{"formula": "Tl2PuSnTe4", "sg": "P2/m", "xc": "r2SCAN+rVV10", "average Tl Bader charge [e]": 0.46, "average Pu Bader charge [e]": 1.57, "average Sn Bader charge [e]": 0.76, "average Te Bader charge [e]": -0.81}
{"formula": "CaPdGe2", "sg": "Immm", "xc": "r2SCAN", "average atomic basin volume of calcium from Bader analysis [Å³]": 13.8, "average atomic basin volume of palladium from Bader analysis [Å³]": 21.7, "average atomic basin volume of germanium from Bader analysis [Å³]": 21.9}
{"formula": "LiDyO2", "sg": "Pnma", "xc": "r2SCAN", "elastic shear modulus [GPa]": 65.3, "Young's modulus of elasticity [GPa]": 168, "Poisson ratio": 0.28, "calculated density [g/cm³]": 6.77, "bulk modulus (K) [GPa]": 130, "A^U": 0.22}
{"formula": "cesium neodymium tetraphosphate", "sg": "P21", "xc": "r2SCAN", "elastic tensor component C44 [GPa]": 34.9, "elastic tensor component C55 [GPa]": 26.0, "elastic tensor component C66 [GPa]": 28.9, "elastic tensor component C15 [GPa]": 2.6, "elastic tensor component C25 [GPa]": 9.1, "elastic tensor component C35 [GPa]": -1.3}